According to LDA, a (110)-oriented surface of LiSi2N3 (Cmc21, no. 36) (9.1-Å-thick slab) has an electron affinity χ of 2.21 eV.
According to PBE+D3(BJ), a (010)-oriented surface of ordered AlP0.75As0.25 (Cm, no. 8) (9.8-Å-thick slab) has an electron affinity χ of 4.52 eV.
At the PBEsol level, a (11-20)-oriented surface of CuPt-type In0.5Ga0.5As (8.4-Å-thick slab) shows an electron affinity χ of 4.08 eV.
Measurements on ZnO (P63mc) find an electron affinity of 4.35 eV (approximate). According to PBE0@PBE, a (110)-oriented surface of zinc oxide (ZnO) (F-43m, no. 216) (4.9-Å-thick slab) has an electron affinity χ of 3.91 eV.
At the r2SCAN level, a (110)-oriented surface of potassium magnesium manganese fluoride (K2MgMnF6) (C2/m, no. 12) (12.4-Å-thick slab) shows an electron affinity χ of 0.88 eV.
According to PBE+D3(BJ), a sheet of W2SSe3 (C2/m) (1 layer) (remark: doubtful) has an electron affinity χ of 3.37 eV.
At the BLYP+D3(BJ) level, a (100)-oriented surface of CaLi2SiO4 (I-42m, no. 121) (10.0-Å-thick slab) shows an electron affinity χ of 2.61 eV.
According to PBEsol, a (100)-oriented surface of zinc tin oxide (ZnSnO3) (C2/m, no. 12) (6.3-Å-thick slab) has an electron affinity χ of 5.71 eV.
At the HSE06 level, a (010)-oriented surface of GeSc2SeTe3 (Imm2, no. 44) (8.7-Å-thick slab) shows an electron affinity χ of 3.88 eV.
According to PBEsol, the (0001) surface of hexagonal diamond Sn (P63/mmc) (3.8 Å film, hydrogen-capped) has an electron affinity χ of 4.21 eV.
According to PBE+D4, a 2D slab of Sb2Te3 (Pnma, no. 62) (layer number N = 1) has an electron affinity χ of 4.00 eV.
According to r²SCAN+D4, the (11-20) surface of delafossite CuGaO2 (R-3m) (4.5 Å film) has an electron affinity χ of 3.83 eV.
According to PBEsol, a 2D slab of BiCaS2F has an electron affinity χ of 4.18 eV.
According to PBE+U, the (010) surface of Ca3MnO4 (C2/m) (6.6 Å film) has an electron affinity χ of 0.84 eV.
According to PBE, a (11-20)-oriented surface of cadmium mercury sulfide (CdHg2S3) (P3m1, no. 156) (8.3-Å-thick slab) has an electron affinity χ of 4.62 eV.
At the r2SCAN level, a (11-20)-oriented surface of ordered Cd0.5Hg0.5Te (R3m, no. 160) (9.2-Å-thick slab) shows an electron affinity χ of 4.00 eV.
According to vdW-DF, a (110)-oriented surface of rock salt MgSe (7.8-Å-thick slab) has an electron affinity χ of 3.86 eV.
At the LDA level, a sheet of PbBr2 shows an electron affinity χ of 4.46 eV.
According to HSE06, a (110)-oriented surface of rock salt YN (Fm-3m, no. 225) (6.9-Å-thick slab) has an electron affinity χ of 1.66 eV.
According to LDA, a 2D slab of GeSb2Se2Te2 (R3m, no. 160) (layer number N = 1) (remark: doubtful) has an electron affinity χ of 5.28 eV.
At the PBEsol level, a (001)-oriented surface of AgAsO2 (C2, no. 5) (12.6-Å-thick slab) shows an electron affinity χ of 2.95 eV.
According to LAK, a (110)-oriented surface of ordered Sc0.5In0.5N (P4/mmm, no. 123) (9.1-Å-thick slab) has an electron affinity χ of 3.28 eV.
At the revPBE level, a (010)-oriented surface of aluminum niobium oxide (AlNbO4) (Pbcn, no. 60) (11.3-Å-thick slab) shows an electron affinity χ of 3.84 eV.
Measurements on InCuSe2 (chalcopyrite, I-42d) find an electron affinity of 4.6 eV (300 K). At the HSEsol level, a (110)-oriented surface of alpha-InCuSe2 (8.1-Å-thick slab) shows an electron affinity χ of 4.23 eV.